hydroxylated m-HfO2(-111) with 2.3 terminal and 2.3 bridging OH groups per nm², band of the torsion of OH bonded to Hf (mixed with the motion of the slab's own bonds; one mode per cell) at the reacting site before the step O-H* + MoOCl4 → O-MoOCl3* + HCl, cell area 1.3 nm² | r2SCAN+rVV10 (remark: other bonds also changed, which the equation doesn't show; less sure, as it couples to atoms that were held) | assigned motion's contribution to the vibrational band 63 %
hydroxylated (101) face of α-cristobalite SiO2 with 4.9 OH nm⁻² present as single silanols, band of the bend of OH bonded to Si (mixed with the Si-O stretch of OH bonded to Si; motion of the slab's own bonds; the lower in wavenumber of 2 such; one mode per cell) at the reacting site before the step O-SiMe3* + ZrCl4 → O-ZrCl3* + SiMe3Cl (earlier: SiMe3(NMe2) binds at O-H and loses NMe2 as HNMe2), cell area 1.6 nm² | r2SCAN+rVV10 | assigned motion's contribution to the vibrational band 39 %
clean Mo(110), band of the up-and-down vibration of H bonded to three Mo (mixed with the in-plane vibration of H bonded to three Mo; one mode per cell) at the reacting site before the step Et* + H* → C2H6 (earlier: C2H6 dissociates at a bond to H), cell area 1.1 nm² | r2SCAN+rVV10 | assigned motion's contribution to the vibrational band 68 %
bare α-Al2O3(0001), band of the Al-N stretch of N bonded to Al and two C (mixed with the motion of the slab's own bonds; symmetric N-C stretch of CH3 bonded to N; one mode per cell) at the reacting site after the step SiMe2(NMe2)2 → SiMe2(NMe2)* + NMe2*, 1.4 nm² cell | r2SCAN+rVV10 (remark: other bonds also changed, which the equation doesn't show; the product may have lower forms; less sure, as it couples to atoms that were held) | assigned motion's contribution to the vibrational band 56 %